Task: estimate the r²SCAN result for Ag₈Sn [I4/mmm].
Answer: a 8.784 angstrom and c 4.183 angstrom

Task: estimate the r²SCAN result for Sb substituting for Ta in ZnTa2O6 [P42/mnm] (1 in 8).
Answer: a 4.740 angstrom, c 9.223 angstrom, average of the 6 shortest interatomic distances from the doping site 1.988 angstrom and relative change in volume per atom -0.088 %

Q: What does GGA-PBEsol give for Mg2MnRh3 [P4/mmm]?
A: The a is 3.036 angstrom and the c is 9.188 angstrom.

Q: What does r²SCAN give for a Bi atom occupying a Te lattice site (site 1 of 3) in a sheet of V₂Te₃ (with 16.7% bismuth)?
A: The a is 3.351 angstrom, the lattice parameter b is 19.36 angstrom, the thickness excluding van der Waals radii is 4.683 angstrom, the average of the 3 shortest interatomic distances from the doping site is 2.862 angstrom and the per-atom area change ΔA/A_0 is -1.842 %.

Task: estimate the r²SCAN result for a Nb atom occupying a La lattice site in anti-ThCr2Si2-type La₂BiO₂ (1 of 10 replaced).
Answer: a 4.055 angstrom, c 13.66 angstrom, average of the 4 shortest interatomic distances from the doping site 1.982 angstrom and relative change in volume per atom -5.047 %

Q: What does r²SCAN give for a La atom occupying an Y lattice site in YRh₃Cu₂ [P6/mmm] (1 of 6 replaced)?
A: The a is 5.235 angstrom, the c is 4.026 angstrom, the average of the 18 shortest interatomic distances from the doping site is 3.237 angstrom and the relative change in volume per atom is 0.738 %.

Q: What does r²SCAN give for Nb substituting for W in MoWO6 [P4mm] (1 in 4)?
A: The a is 5.318 angstrom, the c is 4.027 angstrom, the average of the 5 shortest interatomic distances from the doping site is 1.932 angstrom and the relative change in volume per atom is 1.187 %.

Task: estimate the r²SCAN result for a Na atom occupying a Ca lattice site in CaCuBN [P4/nmm] (1 of 8 replaced).
Answer: a 3.513 angstrom, c 7.908 angstrom, average of the 5 shortest interatomic distances from the doping site 2.509 angstrom and relative change in volume per atom 0.045 %

Task: estimate the r²SCAN result for thallous molybdate (Tl₂MoO₄) [C2].
Answer: a 10.45 angstrom, lattice parameter b 6.499 angstrom and c 8.043 angstrom

Task: estimate the r²SCAN result for TiV [P4/nmm].
Answer: a 3.065 angstrom and c 6.496 angstrom

Q: What does r²SCAN give for Re substituting for W in W2B [I4/mcm] (1 in 16)?
A: The a is 5.560 angstrom, the c is 4.742 angstrom, the average of the 15 shortest interatomic distances from the doping site is 2.752 angstrom and the relative change in volume per atom is -0.398 %.

Q: What does r²SCAN give for InGa₃PSb₃ [Amm2]?
A: The a is 4.302 angstrom, the lattice parameter b is 8.565 angstrom and the c is 12.16 angstrom.